{"formula": "ScHf3Zr4N8", "sg": "R-3m", "xc": "r2SCAN", "mean Bader basin volume (Sc) [Å³]": 8.7, "mean Bader basin volume (Hf) [Å³]": 10.9, "mean Bader basin volume (Zr) [Å³]": 11.7, "mean Bader basin volume (N) [Å³]": 12.6}
{"formula": "Li2PtH4", "sg": "I4/mmm", "xc": "r2SCAN", "mean Bader basin volume (Li) [Å³]": 3.6, "mean Bader basin volume (Pt) [Å³]": 26.6, "mean Bader basin volume (H) [Å³]": 8.1}
{"formula": "Li4MgCo3O8", "sg": "C2/m", "xc": "r2SCAN+U", "mean Bader basin volume (Li) [Å³]": 2.8, "mean Bader basin volume (Mg) [Å³]": 4.1, "mean Bader basin volume (Co) [Å³]": 7.0, "mean Bader basin volume (O) [Å³]": 11.8}
{"formula": "Zr2AgN", "sg": "Cmcm", "xc": "r2SCAN", "mean Bader basin volume (Zr) [Å³]": 14.8, "mean Bader basin volume (Ag) [Å³]": 23.1, "mean Bader basin volume (N) [Å³]": 12.3}
{"formula": "YScAu4", "sg": "P4/mmm", "xc": "r2SCAN", "mean Bader basin volume (Y) [Å³]": 13.9, "mean Bader basin volume (Sc) [Å³]": 10.6, "mean Bader basin volume (Au) [Å³]": 23.3}
{"formula": "Lu2BiO2", "sg": "I4/mmm", "xc": "r2SCAN", "mean Bader basin volume (Lu) [Å³]": 13.8, "mean Bader basin volume (Bi) [Å³]": 42.2, "mean Bader basin volume (O) [Å³]": 12.6}
{"formula": "Sr9Cu2Zn4O14", "sg": "C2/m", "xc": "r2SCAN", "mean Bader basin volume (Sr) [Å³]": 16.8, "mean Bader basin volume (Cu) [Å³]": 18.8, "mean Bader basin volume (Zn) [Å³]": 11.0, "mean Bader basin volume (O) [Å³]": 15.3}
{"formula": "NiFeCrO4 spinel", "sg": "P4122", "xc": "r2SCAN+U", "mean Bader basin volume (Ni) [Å³]": 8.4, "mean Bader basin volume (Fe) [Å³]": 9.6, "mean Bader basin volume (Cr) [Å³]": 7.4, "mean Bader basin volume (O) [Å³]": 11.6}
{"formula": "Ba2RhPd3Sn4", "sg": "P-4m2", "xc": "r2SCAN", "mean Bader basin volume (Ba) [Å³]": 26.0, "mean Bader basin volume (Rh) [Å³]": 23.3, "mean Bader basin volume (Pd) [Å³]": 23.9, "mean Bader basin volume (Sn) [Å³]": 23.9}
{"formula": "KSbF6", "sg": "P42/mcm", "xc": "r2SCAN", "mean Bader basin volume (K) [Å³]": 20.5, "mean Bader basin volume (Sb) [Å³]": 8.1, "mean Bader basin volume (F) [Å³]": 16.9}
{"formula": "MgMn4Rh5", "sg": "P4/mmm", "xc": "r2SCAN", "mean Bader basin volume (Mg) [Å³]": 5.1, "mean Bader basin volume (Mn) [Å³]": 10.4, "mean Bader basin volume (Rh) [Å³]": 18.7}
{"formula": "LiCaMgSiN3", "sg": "C2/m", "xc": "r2SCAN", "mean Bader basin volume (Li) [Å³]": 3.3, "mean Bader basin volume (Ca) [Å³]": 12.3, "mean Bader basin volume (Mg) [Å³]": 5.1, "mean Bader basin volume (Si) [Å³]": 3.3, "mean Bader basin volume (N) [Å³]": 19.0}
{"formula": "LiNO2·H2O", "sg": "P21/c", "xc": "r2SCAN+rVV10", "mean Bader basin volume (Li) [Å³]": 3.2, "mean Bader basin volume (N) [Å³]": 11.0, "mean Bader basin volume (H) [Å³]": 1.9, "mean Bader basin volume (O) [Å³]": 16.5}
{"formula": "Y3Pt7Ge2", "sg": "Cmmm", "xc": "r2SCAN", "mean Bader basin volume (Y) [Å³]": 14.2, "mean Bader basin volume (Pt) [Å³]": 21.6, "mean Bader basin volume (Ge) [Å³]": 14.3}
{"formula": "RhPd2Sn2", "sg": "Cmc21", "xc": "r2SCAN", "mean Bader basin volume (Rh) [Å³]": 17.8, "mean Bader basin volume (Pd) [Å³]": 17.2, "mean Bader basin volume (Sn) [Å³]": 16.9}
{"formula": "CoNi3P2", "sg": "Ibam", "xc": "r2SCAN", "mean Bader basin volume (Co) [Å³]": 9.2, "mean Bader basin volume (Ni) [Å³]": 10.2, "mean Bader basin volume (P) [Å³]": 13.2}
{"formula": "C14H9BrO3S", "sg": "P21", "xc": "r2SCAN+rVV10", "mean Bader basin volume (C) [Å³]": 10.0, "mean Bader basin volume (H) [Å³]": 6.2, "mean Bader basin volume (O) [Å³]": 15.1, "mean Bader basin volume (S) [Å³]": 22.3, "mean Bader basin volume (Br) [Å³]": 34.4}
{"formula": "YGeSb", "sg": "Cmcm", "xc": "r2SCAN", "mean Bader basin volume (Y) [Å³]": 16.5, "mean Bader basin volume (Ge) [Å³]": 27.1, "mean Bader basin volume (Sb) [Å³]": 28.9}
{"formula": "Gd5Lu3O12", "sg": "I212121", "xc": "r2SCAN", "mean Bader basin volume (Gd) [Å³]": 15.2, "mean Bader basin volume (Lu) [Å³]": 12.5, "mean Bader basin volume (O) [Å³]": 15.6}
{"formula": "LaYAg", "sg": "I4mm", "xc": "r2SCAN", "mean Bader basin volume (La) [Å³]": 32.1, "mean Bader basin volume (Y) [Å³]": 23.1, "mean Bader basin volume (Ag) [Å³]": 32.6}
{"formula": "Na3Sc2SbTe6", "sg": "C2/m", "xc": "r2SCAN+rVV10", "mean Bader basin volume (Na) [Å³]": 10.1, "mean Bader basin volume (Sc) [Å³]": 12.0, "mean Bader basin volume (Sb) [Å³]": 23.9, "mean Bader basin volume (Te) [Å³]": 45.7}
{"formula": "KHg2GaBr4", "sg": "Fddd", "xc": "r2SCAN+rVV10", "mean Bader basin volume (K) [Å³]": 23.8, "mean Bader basin volume (Hg) [Å³]": 48.4, "mean Bader basin volume (Ga) [Å³]": 12.2, "mean Bader basin volume (Br) [Å³]": 40.2}
{"formula": "Ta12O29(AsO4)", "sg": "C2", "xc": "r2SCAN", "mean Bader basin volume (Ta) [Å³]": 9.3, "mean Bader basin volume (As) [Å³]": 7.3, "mean Bader basin volume (O) [Å³]": 15.0}
{"formula": "Sc2Cu6Al", "sg": "P-3m1", "xc": "r2SCAN", "mean Bader basin volume (Sc) [Å³]": 11.3, "mean Bader basin volume (Cu) [Å³]": 16.2, "mean Bader basin volume (Al) [Å³]": 10.4}